Simulation summary

Within r²SCAN with HSE06 band edges, the Ru interstitial in rutile (titanium dioxide) (remark: a lower state may be missing; a charge may not be stable; such peaks were too low in GaN) is found to have a luminescence band maximum for radiative capture of an electron by the defect with charge +4 of 1.11 eV.

Within r²SCAN+rVV10 with HSE06 band edges, a Re substitutional on B in h-boron nitride (remark: such peaks were too low in GaN) is found to have a luminescence band maximum for radiative capture of an electron by the defect with charge +1 of 2.75 eV.

Ir on Al's site in CuAu-ordered GaAlAs2 (P-4m2) (an ordered alloy) was studied in r²SCAN with HSE06 band edges (remark: a lower state may be missing; such peaks were too low in GaN), where its luminescence band maximum for radiative capture of an electron by the defect with charge +1 equals 0.87 eV.

Within r²SCAN with HSE06 band edges, a Mo substitutional on Ga in monoclinic gallium oxide (on the 4i site with 4 O neighbours at a mean 1.85 Å) (remark: an unsure finite-size correction; such peaks were too low in GaN) is found to have a luminescence band maximum for radiative capture of an electron by the defect with charge +3 of 1.41 eV.

A Se substitutional on O in tetragonal zirconia was studied in r²SCAN with HSE06 band edges (remark: the carriers may be the host's own; such peaks were too low in GaN), where its peak photon energy emitted if hole capture by the -2 charge state is radiative equals 4.36 eV.

Au on Si's site in 3C-SiC (F-43m) was studied in r²SCAN with HSE06 band edges (remark: such peaks were too low in GaN), where its luminescence band maximum for radiative capture of an electron by the defect with charge +1 equals 1.19 eV.

A Gd substitutional on Si in zinc blende Ge0.5Si0.5 was studied in r²SCAN with HSE06 band edges (remark: not converged with the cell's size; a charge may not be stable; such peaks were too low in GaN; this method missed its lab check on levels), where its luminescence band maximum for radiative capture of an electron by the defect with charge 0 equals 0.35 eV.

A Sn substitutional on Mo in 2H-molybdenum disulfide (P6_3/mmc) was studied in r²SCAN+rVV10 with HSE06 band edges (remark: such peaks were too low in GaN), where its peak photon energy emitted if hole capture by the -2 charge state is radiative equals 0.92 eV.

Within r²SCAN with HSE06 band edges + a polaron self-interaction correction, a Na substitutional on Hf in m-hafnium oxide (remark: a charge may not be stable; such peaks were too low in GaN) is found to have a luminescence band maximum for radiative capture of an electron by the defect with charge -2 of 2.64 eV.

B on Si's site in HfSiO4 (I41/amd) was studied in r²SCAN with HSE06 band edges + a polaron self-interaction correction (remark: a charge may not be stable; such peaks were too low in GaN; this method missed its lab check on levels), where its luminescence band maximum for radiative capture of an electron by the defect with charge 0 equals 4.42 eV.

Within r²SCAN with HSE06 band edges, the Zn interstitial in ordered Hf0.5Zr0.5O2 (P-1) (an ordered alloy) (remark: a lower state may be missing; such peaks were too low in GaN) is found to have a peak photon energy emitted if hole capture by the 0 charge state is radiative of 2.76 eV.

A P substitutional on Ti in ordered PbZr0.5Ti0.5O3 (R3m) was studied in r²SCAN with HSE06 band edges (remark: such peaks were too low in GaN; this method missed its lab check on levels), where its peak photon energy emitted if hole capture by the -1 charge state is radiative equals 1.06 eV.